Calculated properties

Crystal, Symmetry, System, Theory, Remark, Result
"Mo(110), with half a layer of O in threefold hollows (2×1)", -, "C atom (bonded to H, N and 2 C; one of 2 alike) of intact adsorbed SiH3(NiPr2), coverage 0.89 per nm²", r2SCAN ΔSCF on r2SCAN+rVV10 geometries, "not checked against measurements; at best metastable, as a reacted form is lower", "initial-state part of the C 1s shift (relative to C bonded to H, N and 2 C in gaseous SiH3(NiPr2), after adding the adsorbate-free surface's work function) 1.03 eV"
platinum silicide(102), "Pnma, orthorhombic", "outer planes as cut: Pt/Pt/Si/Pt at depths of 0.0/0.6/1.2/1.3 Å, axes: 5.7 × 3.6 × 6.0 Å", rev-vdW-DF2, not checked against measurements, surface energy γ (at mid-range chemical potentials) 1.64 J m-2; surface energy γ (Si-poor limit) 1.55 J m-2; surface energy γ (Si-rich limit) 1.73 J m-2
4H-silicon carbide, -, "O substitutional on C next to a vacant C site (O(C)–Va(C)), most stable geometry for each charge state", DD-r2SCAN, not checked against measurements, "ε(+/2+) − Ev 1.40 eV; pressure derivative of the (+2/+1) level position above the valence-band maximum -4 meV/GPa; pressure coefficient of the (+2/+1) transition level relative to the conduction band, as depth below the CBM 7 meV/GPa"
a-SiO2 with a surface OH coverage of 4.1 per nm², -, "reaction O-H* + AlMe2(OiPr) → O-AlMe2* + iPrOH (AlMe2(OiPr) = isopropoxodimethylaluminium) at a full inhibitor layer of (dimethylamino)trimethylsilane (bound by SiMe3(NMe2) + H* → SiC3H9* + C2H7N; 2.8 per nm²), 10 Pa gas pressure, 1.45 nm² cell", transition-state theory on HSE06-D3(BJ)//r2SCAN+rVV10, not checked against measurements; one patch of a glass that a learned potential made; the slab has a lower form; with estimated vibrations, "log10 of the net turnover frequency in s⁻¹ at 150 °C, neglecting competing reactions -6.9; log10 of the net turnover frequency in s⁻¹ at 250 °C, neglecting competing reactions -6.5; log10 of the net turnover frequency in s⁻¹ at 350 °C, neglecting competing reactions -6.1"